First-principles data

alpha-alumina in R3̄c, rhombohedral, Fe_{Al} center, charge -1, spin 2, about C1 symmetry, nucleus: Al with 6 O at 1.86 to 1.99 Å, 3.44 Å from the atom with the most spin by r2SCAN on HSE06 geometries -> quadrupole coupling constant C_Q(²⁷Al) -4.86 MHz, local spin population from Voronoi analysis 0.003 electrons
wurtzite-type AlN substituted with zinc on 18.8% of the cation sites and compensating nitrogen vacancies on 6.25% of the nitrogen sites, stress-free, one quasi-random Al39Zn9N45 cell by DFT (PBEsol) (remark: the same calculation in r2SCAN+rVV10 missed its lab check) -> squared thickness-mode coupling factor k_t² 7.4 %
wurtzite indium nitride, Wᵢ center, with chemical potentials relative to the elements of -1.09 eV for W by r2SCAN with HSE06 band edges (remark: an unsure finite-size correction; a lower state may be missing; not checked against measurements) -> energy of formation for net charge +5 with the electron chemical potential at the VBM 0.56 eV, energy of formation for net charge +4 with the electron chemical potential at the VBM 1.00 eV
aqueous Si–Ge oxidation reaction between H₂O₂ and the Si(OH)₃–GeH₃ molecular cluster model of SiGe, 3 further explicit waters, etchant at 1 mol/L, multistep oxidation by LC-ωPBE-D3(BJ)/SMD//B3LYP-D4 (remark: this method missed its lab check; ωB97M-V's barriers for Ge and SiGe are far above those from measured etch rates) -> activation free energy at 25 °C (largest rise from the reactants or any earlier minimum) 113.7 kJ/mol, log10 of the Eyring rate constant per bond (s⁻¹) at 25 °C and 1 M etchant -7.1
amorphous InGaZnO₄ quenched at 270 K/ps, Ga atom (bonded to 4 O; 3.35 Å from the defect) at an O vacancy (charge +2; the missing O was bonded to 2 In, 1 Ga and 1 Zn; nearest metals In at 2.3 Å, Zn at 2.5 Å, In at 3.0 Å, Ga at 3.3 Å and Ga at 3.4 Å) by DFT (r2SCAN) (remark: such values missed their lab check; a learned potential made the glass; includes a lasting rearrangement of the glass) -> ⁷¹Ga quadrupolar coupling constant C_Q 26.6 MHz, η_Q 0.29
Cl-covered Ni(111) at a coverage of 1.6 Cl atoms/nm², starting from the clean surface, reaction 1/2 Cl2(g) → Cl(surface), 0.62 nm² cell by rev-vdW-DF2//r2SCAN+rVV10 (remark: r2SCAN+rVV10 missed its lab check) -> average reaction energy from zero to this coverage -2.19 eV
non-crystalline In-Ga oxide of metal composition In:Ga = 1:2, Ga atom (bonded to 5 O; to 6 O without the defect; 2.47 Å from the defect) at an O vacancy (charge 0; the missing O was bonded to 2 In and 2 Ga; nearest metals Ga at 1.5 Å, In at 1.9 Å, In at 2.3 Å, Ga at 2.5 Å and Ga at 3.4 Å) by DFT (r2SCAN) (remark: such values missed their lab check; a learned potential made the glass; the sign means little, as η is near 1) -> ⁷¹Ga quadrupolar coupling constant C_Q -19.6 MHz, η_Q 0.97
amorphous Ga-Zn oxide (Ga:Zn = 1:2), Zn atom (neighbours O at 1.88, 1.96 and 1.98 Å; nearest metal Zn at 2.74 Å; 2.07 Å from the defect) at an O vacancy (charge +1; the missing O was bonded to 1 Ga and 2 Zn; nearest metals Ga at 1.8 Å, Zn at 2.1 Å, Zn at 2.3 Å, Zn at 3.2 Å and Ga at 3.4 Å) by LAK on r2SCAN geometries (remark: not checked against measurements; a learned potential made the glass; it may ionize in a larger cell; the isotropic part lacks core polarization; this form is never the stable one in HSE06) -> A_iso(⁶⁷Zn) 80.0 MHz, zinc-67 principal hyperfine parameter A of smallest magnitude 74.0 MHz, principal value of A(⁶⁷Zn) with the second-largest magnitude 76.0 MHz, ⁶⁷Zn hyperfine tensor eigenvalue of greatest magnitude 90.0 MHz
a 4-atom Al cluster on Co(0001), unreacted with the surface by r2SCAN+rVV10 (remark: this method missed its lab check; a larger cell may hold a lower, longer shape) -> energy of the heaped or upright form less the flat-lying form 0.92 eV
beta-silicon nitride, Rh_{Si} center by G₀W₀@r2SCAN + r2SCAN relaxation energies (remark: less sure for a partly filled d or f shell; the host's gap may be too narrow; not converged with the cell's size; not checked against measurements) -> trap level E_t − E_v (+/0) 1.50 eV
m-hafnium oxide, nearest-neighbor Mg_{Hf}–V_{O} pair, charge 0, on the O site with 3 Hf at 2.04 to 2.14 Å, atom: Mg with 6 O at 2.05 to 2.28 Å, part of the defect by r2SCAN ΔSCF (remark: such values missed their lab check, which had only other elements; the frozen core may make Mg's shifts 10 to 20% too large) -> Mg 2p XPS chemical shift vs. Mg on the Hf site (q = -2) 0.64 eV, initial-state Mg 2p binding-energy shift with respect to the Mg_Hf defect with charge -2 0.68 eV, final-state screening term in ΔE_B(Mg 2p) relative to Mg_Hf(q = -2) -0.04 eV
Co at the Σ5 (210)[001] symmetric tilt grain boundary in fcc Cu, substituting for Cu, 3.5 solute atoms per nm² by DFT (PBEsol) (remark: the solute's site lies off the boundary plane) -> Co solute magnetic moment 1.45 μB
CoSi2, open step along [11-2] on the (111) surface, fluorite structure, unreconstructed, terrace ending in a whole Si-Co-Si layer, one layer high, from the vicinal (375) surface with terraces 9.4 Å wide, lowest-energy edge termination in PBEsol at midway chemical potentials, whose least coordinated atom is Si with 5 neighbours, with 1 more Si atom per period than the crystal and its terraces would have by LDA on rescaled PBEsol geometries (remark: such dipoles came out smaller than the few measured ones) -> step dipole per period along the edge (positive values lower the work function) 0.272 D
AbA BcB-stacked MoSe₂ bilayer at 0° twist, at +4% biaxial strain, sites lettered from the bottom, anions in capitals by r2SCAN+rVV10 (remark: not checked against measurements) -> electron transfer from the bottom layer to the top layer 2.00 ×10¹² cm⁻²
gas-phase EI fragmentation pathway AsH(SiH₃) + e⁻ → As(SiH₃) + H⁺ + 2e⁻ by CCSD(T)//ωB97X-D3(BJ) (remark: not checked against measurements) -> thermodynamic threshold (T = 0 K) 16.49 eV
short-circuited SrNbO₃/PbZr₀.₅Ti₀.₅O₃/SrNbO₃ (001) capacitor with a tetragonal P4mm film and NbO₂-terminated electrodes, 17 cation planes thick, ending in PbO, ordered alloy, cubic perovskite SrNbO3 strained to fit the film, abrupt single-domain model by RPBE on r2SCAN+rVV10 geometries (remark: not checked against measurements; sensitive to spin; carriers spilled into the film in r2SCAN+rVV10, so barriers and fields reflect a pinned band edge, not the interface) -> normal component of the electric field within the film (negative if directed against the polarisation) -1.5 MV/cm
alpha-Ga2O3 in R-3c, Na on Ga's site, charge -2, no free-carrier scattering, 1e20 defects/cm³ by HSE06 (partly with r2SCAN force constants) + T-matrix and Boltzmann transport (remark: the same calculation in r2SCAN missed its lab check on dopants that give free carriers; the defect's scattering is probably a little low) -> mode-averaged phonon-defect scattering rate at 1.5 THz with only the interatomic force constants (IFCs) perturbed 0.91 ns⁻¹, mode-averaged phonon-defect scattering rate at 2 THz with only the interatomic force constants (IFCs) perturbed 3.1 ns⁻¹, mode-averaged phonon-defect scattering rate at 3 THz with only the interatomic force constants (IFCs) perturbed 28 ns⁻¹, mode-averaged phonon-defect scattering rate at 4 THz with only the interatomic force constants (IFCs) perturbed 65 ns⁻¹, mode-averaged phonon-defect scattering rate at 6 THz with only the interatomic force constants (IFCs) perturbed 77 ns⁻¹, mode-averaged phonon-defect scattering rate at 8 THz with only the interatomic force constants (IFCs) perturbed 130 ns⁻¹
gas-phase reaction Si(CH3)3(N(C(CH3)(NCH3))(CH3)) → Si(CH3)3(N(C(CH3)(N))(CH3)) + CH3 by PBE0-D3(BJ) -> Δ_rH(298 K) 315.4 kJ/mol, ΔS_rxn (298 K, 1 bar) 163 J/(mol K)
monoclinic zirconia, gallium hopping between interstitial positions, path: the lowest for long-range travel along one line, charge +1 by DFT (r2SCAN) (remark: a rival form or path lies close; not checked against measurements) -> E_m(ΔV/V_0 = -1.5%, hydrostatic strain) 2.819 eV, E_m(ΔV/V_0 = +1.5%, hydrostatic strain) 2.510 eV, diffusion barrier at +2% equibiaxial strain in the (001) plane 2.655 eV, migration energy at -1% strain under uniaxial stress along [100] 2.600 eV, migration energy at +1% strain under uniaxial stress along [100] 2.719 eV
N on O's site in amorphous Ga-Zn oxide (Ga:Zn = 1:1), at an O site originally bonded to Ga at 1.80 Å, Zn at 1.85 Å, Zn at 1.96 Å by DD-PBE0 (remark: a learned potential made the glass; not checked against measurements, and a related check on crystals missed; one site in one model) -> reaction energy for filling the oxygen vacancy with ½N₂ (charge state 0 → -1, Fermi level at the CBM, negative if favorable) -0.17 eV, reaction energy for filling the oxygen vacancy with ½N₂ (charge state +2 → -1, Fermi level at the CBM, negative if favorable) -2.79 eV
reaction TiCpCl3(g) + 3/2 [AlCl3]2(g) + 9/2 H2(g) → TiAl(s) + AlCp(g) + AlCl3(g) + 9 HCl(g) by ωB97M-V with measured sublimation enthalpies and rev-vdW-DF2's formation energy of the solid (remark: this method missed its lab check) -> reaction enthalpy at 298 K 11.99 eV
reaction TaBr5(g) + 7 SiH2Cl2(g) → TaSi2(s) + 5/2 SiHCl3(g) + 5/2 SiH2Br2(g) + 13/2 HCl(g) by ωB97M(2) with measured sublimation enthalpies and rev-vdW-DF2's formation energy of the solid (remark: the same calculation in ωB97M-V missed its lab check) -> reaction enthalpy at 298 K 3.20 eV
R3m InGaZnO₄ with 25% of the Ga atoms replaced by Hf (3.1×10²¹ cm⁻³), crystal with Ga and Zn in separate layers, periodic array of neutral dopants, at the undoped r2SCAN lattice, no spin-orbit coupling by HSE06 on r2SCAN geometries (remark: this method missed its lab check) -> shift of the absorption onset to higher energy on filling the rigid bands of the undoped host with as many electrons 2.012 eV, electron effective mass from the plasma frequency (undoped host, rigid bands, same n) 0.637 m_e, bare plasma frequency ω_p of the pristine host under rigid-band n-type doping to the same carrier density 2.58 eV
Ce-alloyed polar Pca2₁ Hf₀.₅Zr₀.₅O₂ with Ce on 12.5% of cation sites, (111) film at +2% biaxial strain, one quasi-random Hf14Zr14Ce4O64 cell, single domain, axis 1 the long one and 3 along the polarization as counted from fluorite by DFT (PBEsol) (remark: not checked against measurements) -> elastic constant C44 73 GPa, elastic constant C55 59 GPa, elastic constant C66 93 GPa